Calculated properties

| Formula | Symmetry | System | Method | Remark | Result |
|---|---|---|---|---|---|
| Ti3C2Si | P6_3/mmc | neutral carbon-site vacancy (V(C)), 48-atom supercell, referenced to the pure elements | PET-OMat-S (machine-learned potential) | - | E_form 2.4 eV |
| Cd2TeSe | P-4m2 | - | bond-order (force field) | - | G_Hill 18.78 GPa; Young's modulus E in the Hill approximation 49.27 GPa; enthalpy of mixing ΔH_mix from the F-43m end members CdTe and CdSe 8.488 meV atom⁻¹; Hill-averaged Poisson ratio 0.312; polycrystalline longitudinal elastic wave velocity v_l 3.426 km s⁻¹; aggregate shear-wave velocity V_S 1.792 km s⁻¹ |
| Ti3Co3GeSi2 | P-62m | - | MACE-MPA-0 (machine-learned potential) | - | C44 115.8 GPa; Hill-averaged Poisson ratio 0.316 |
| HfNiSi2 | Pmn2_1 | (100) slab, t_film = 5.7 Å | PBEsol | - | workfunction 4.3 eV |
| AgCuAl | Imm2 | - | optB86b-vdW | - | D(E) averaged from about 0.2 eV below to about 0.2 eV above E_F 0.225 states/eV per atom; avg. Fermi velocity v_F 10.93 10⁵ m/s |
| CuAlI4 | C2/m | two-dimensional (2D) nanosheet, 3-layer stack | HSE06 | - | computed minimum direct band gap 1.886 eV |
| rock salt rubidium fluoride | Fm-3m | - | LDA | - | harmonic mean of the directional hole effective masses 2.189 m_e |
| PbCdSeTe | R3m | (11-20) slab, t_film = 8.5 Å | PBE | doubtful: it includes the strain energy of another functional's geometry | surface energy per unit area 0.1 J/m² |
| ordered Mg0.5Zn0.5Se | P4/mmm | (110) slab, t_film = 10.9 Å | PBEsol | doubtful: it includes the strain energy of another functional's geometry | surface energy per unit area 0.4 J/m² |
| Sn3PtSe8 | P2/m | neutral Li interstitial, 24-atom cell, from the pure elements | PET-MAD-S 1.6 (machine-learned potential) | doubtful: it includes the strain energy of another functional's geometry | E_form -1.7 eV |
| RuCo5Al6 | P4/mmm | neutral antisite aluminum on the cobalt sublattice (Al(Co)) (site 2 of 3), 24-atom simulation cell | r2SCAN+rVV10 | - | D(E) averaged from about 0.4 eV below to about 0.4 eV above E_F 0.333 states/eV per atom; degree of spin polarisation around E_F 34.14 %; total magnetic moment per cell 2.984 μB; maximum local spin moment 0.735 μB |
| InSe | R3m | sheet, 1 layer | r2SCAN | - | valence band maximum below the vacuum level 6.3 eV |